Calculated properties

formula & space group & case & method & remark & result \\
\hline
HfZrO$_4$ & Pc & Ta-vacancy pair (Ta$_{\mathrm{Hf}}$–V$_{\mathrm{Zr}}$), alloy with ordered site occupancies, energetically preferred defect structure taken separately for each charge & HSE06 hybrid DFT & its two charges lie on unlike sites or axes; not checked against measurements & ε(-1/-3) − E$_{VBM}$ at ΔV/V = -1.5% (hydrostatic) 1.871 eV; ε(-1/-3) − E$_{VBM}$ at ΔV/V = +1.5% (hydrostatic) 1.773 eV; Fermi level above E$_V$ at which the stable charge state changes between -1 and -3, with -2% biaxial strain in the (001) plane 1.972 eV; Fermi level above E$_V$ at which the stable charge state changes between -1 and -3, with +2% biaxial strain in the (001) plane 1.665 eV; (-1/-3) charge transition level above the VBM at -1% strain under uniaxial stress along [100] 1.835 eV; (-1/-3) charge transition level above the VBM at +1% strain under uniaxial stress along [100] 1.803 eV \\
sapphire (Al$_2$O$_3$) & - & Y-Zr pair (Y$_{\mathrm{Al}}$–Zr$_{\mathrm{Al}}$), lowest-energy configuration for each charge state & HSE06 hybrid DFT & the supercell may bias an open shell's anisotropy; its two charges lie on unlike sites or axes; not checked against measurements & ε(0/-1) − E$_{VBM}$ at ΔV/V = -1.5% (hydrostatic) 7.019 eV; ε(0/-1) − E$_{VBM}$ at ΔV/V = +1.5% (hydrostatic) 6.856 eV; Fermi level above E$_V$ at which the stable charge state changes between 0 and -1, with -2% biaxial strain in the (001) plane 6.720 eV; Fermi level above E$_V$ at which the stable charge state changes between 0 and -1, with +2% biaxial strain in the (001) plane 6.873 eV; (0/-1) charge transition level above the VBM at -1% strain under uniaxial stress along [100], most favorable defect orientation 6.883 eV; (0/-1) charge transition level above the VBM at +1% strain under uniaxial stress along [100], most favorable defect orientation 6.884 eV \\
GaN & - & F-Mg pair (F$_{\mathrm{N}}$–Mg$_{\mathrm{Ga}}$), lowest-energy configuration for each charge state & HSE06 hybrid DFT & not checked against measurements & ε(+1/-1) − E$_{VBM}$ at ΔV/V = -1.5% (hydrostatic) 3.067 eV; ε(+1/-1) − E$_{VBM}$ at ΔV/V = +1.5% (hydrostatic) 3.064 eV; Fermi level above E$_V$ at which the stable charge state changes between +1 and -1, with -2% biaxial strain in the (001) plane 2.902 eV; (+1/-1) charge transition level above the VBM at -1% strain under uniaxial stress along [100], most favorable defect orientation 2.974 eV; (+1/-1) charge transition level above the VBM at +1% strain under uniaxial stress along [100], most favorable defect orientation 3.038 eV \\
4H-SiC & P6$_3$mc & As-C pair (As$_{\mathrm{Si}}$–C$_{\mathrm{i}}$), lowest-energy configuration for each charge state & HSE06 hybrid DFT & not checked against measurements & ε(0/-1) − E$_{VBM}$ at ΔV/V = -1.5% (hydrostatic) 2.153 eV; ε(0/-1) − E$_{VBM}$ at ΔV/V = +1.5% (hydrostatic) 2.129 eV; Fermi level above E$_V$ at which the stable charge state changes between 0 and -1, with -2% biaxial strain in the (001) plane 2.043 eV; Fermi level above E$_V$ at which the stable charge state changes between 0 and -1, with +2% biaxial strain in the (001) plane 2.021 eV; (0/-1) charge transition level above the VBM at -1% strain under uniaxial stress along [100], most favorable defect orientation 2.051 eV; (0/-1) charge transition level above the VBM at +1% strain under uniaxial stress along [100], most favorable defect orientation 2.092 eV \\
BN & F-43m & Si on B's site next to Si on B's site, in its lowest form at each charge & HSE06 hybrid DFT & the pair may not be bound; not checked against measurements & ε(+2/+1) − E$_{VBM}$ at ΔV/V = -1.5% (hydrostatic) 4.036 eV; ε(+2/+1) − E$_{VBM}$ at ΔV/V = +1.5% (hydrostatic) 4.046 eV; ε(+2/+1) − E$_{VBM}$ at -2% (001) biaxial strain, lowest-energy orientation 3.855 eV; ε(+2/+1) − E$_{VBM}$ at +2% (001) biaxial strain, lowest-energy orientation 3.840 eV; (+2/+1) charge transition level above the VBM at -1% strain under uniaxial stress along [110], most favorable defect orientation 3.916 eV; (+2/+1) charge transition level above the VBM at +1% strain under uniaxial stress along [110], most favorable defect orientation 3.962 eV \\
β-Ga$_2$O$_3$ & C2/m & Fe-Ge pair (Fe$_{\mathrm{Ga}}$–Ge$_{\mathrm{Ga}}$), lowest-energy configuration for each charge state & HSE06 hybrid DFT & the pair may not be bound; the supercell may bias an open shell's anisotropy; not checked against measurements & ε(+2/+1) − E$_{VBM}$ at ΔV/V = -1.5% (hydrostatic) 0.408 eV; ε(+2/+1) − E$_{VBM}$ at ΔV/V = +1.5% (hydrostatic) 0.329 eV; Fermi level above E$_V$ at which the stable charge state changes between +2 and +1, with -2% biaxial strain in the (001) plane 0.474 eV; Fermi level above E$_V$ at which the stable charge state changes between +2 and +1, with +2% biaxial strain in the (001) plane 0.178 eV; (+2/+1) charge transition level above the VBM at -1% strain under uniaxial stress along [100] 0.410 eV; (+2/+1) charge transition level above the VBM at +1% strain under uniaxial stress along [100] 0.325 eV \\
low quartz (SiO$_2$) & - & Al-C pair (Al$_{\mathrm{Si}}$–C$_{\mathrm{Si}}$), lowest-energy configuration for each charge state & HSE06 hybrid DFT & the supercell may bias an open shell's anisotropy; not checked against measurements & ε(+1/0) − E$_{VBM}$ at ΔV/V = -1.5% (hydrostatic) 0.451 eV; ε(+1/0) − E$_{VBM}$ at ΔV/V = +1.5% (hydrostatic) 0.428 eV; Fermi level above E$_V$ at which the stable charge state changes between +1 and 0, with -2% biaxial strain in the (001) plane 0.488 eV; Fermi level above E$_V$ at which the stable charge state changes between +1 and 0, with +2% biaxial strain in the (001) plane 0.378 eV; (+1/0) charge transition level above the VBM at -1% strain under uniaxial stress along [100], most favorable defect orientation 0.454 eV; (+1/0) charge transition level above the VBM at +1% strain under uniaxial stress along [100], most favorable defect orientation 0.426 eV \\
monoclinic HfO$_2$ & - & Al-S pair (Al$_{\mathrm{Hf}}$–S$_{\mathrm{O}}$), lowest-energy configuration for each charge state & HSE06 hybrid DFT & its two charges lie on unlike sites or axes; not checked against measurements & ε(+3/-1) − E$_{VBM}$ at ΔV/V = -1.5% (hydrostatic) 2.441 eV; ε(+3/-1) − E$_{VBM}$ at ΔV/V = +1.5% (hydrostatic) 2.366 eV; Fermi level above E$_V$ at which the stable charge state changes between +3 and -1, with -2% biaxial strain in the (001) plane 2.398 eV; Fermi level above E$_V$ at which the stable charge state changes between +3 and -1, with +2% biaxial strain in the (001) plane 2.415 eV; (+3/-1) charge transition level above the VBM at -1% strain under uniaxial stress along [100] 2.428 eV; (+3/-1) charge transition level above the VBM at +1% strain under uniaxial stress along [100] 2.366 eV \\